crystal  case  theory  remark  result
reaction Ru(EtCp)2* → Ru(cyclo[C(CHCH3)CHCHCHCH])(EtCp)* + H* on Al-terminated RuAl(100) precovered with 1.9 (EtCp) per nm²  simulation cell of 1.61 nm² in the surface plane  optB88-vdW//rev-vdW-DF2  the same calculation in rev-vdW-DF2 missed its lab check on clean surfaces' barriers; the layer has a lower arrangement that the search missed; the layer rearranges into a higher form than its reference, and a lower one may exist; the search may have missed a lower arrangement of the layer  forward barrier E$_a$,fwd, referenced to the adsorbed reactant 1.68 eV; transition-state energy relative to the gas-phase reactant 0.51 eV; transition-state destabilization relative to the clean surface, both energies referenced to the gas (positive = less stable) 0.12 eV
chlorine loss from adsorbed SiHCl$_3$ (SiHCl$_3$* → SiHCl$_2$* + Cl*) on the Si-terminated C54-TiSi$_2$(111) slab carrying 8.8 preadsorbed CH$_3$/nm²  simulation cell of 1.36 nm² in the surface plane  RPBE//rev-vdW-DF2  the surface itself rearranges; the layer rearranges into a higher form than its reference, and a lower one may exist; may include a further rebuilding of the surface; a lower path may have been missed; the reactant is unbound in this method, so this means little  forward barrier E$_a$,fwd, referenced to the adsorbed reactant 3.04 eV
Ta(CH$_3$OH)(CH$_3$O)$_3$N(ads) → Ta(CH$_3$O)$_3$N(ads) + CH$_3$OH(ads) on ε-TaN(10$\bar{1}$1) (N termination)  -  optB88-vdW//rev-vdW-DF2  the same calculation in rev-vdW-DF2 missed its lab check  forward barrier E$_a$,fwd, referenced to the adsorbed reactant 0.30 eV
reaction Ir(C2H4)2(acac)* → Ir(C2H4)(acac)* + C2H4* on Ir(211) precovered with 1.6 acac per nm²  1.82 nm² cell, acac: acetylacetonate  optB88-vdW//rev-vdW-DF2  the same calculation in rev-vdW-DF2 missed its lab check on clean surfaces' barriers; the layer has a lower arrangement that the search missed; the barrier may be too high, as the path starts above the reactants' lowest state; the layer rearranges into a higher form than its reference, and a lower one may exist; the search may have missed a lower arrangement of the layer; DFT didn't follow the whole path  forward barrier E$_a$,fwd, referenced to the adsorbed reactant 0.63 eV; transition-state energy relative to the gas-phase reactant -1.97 eV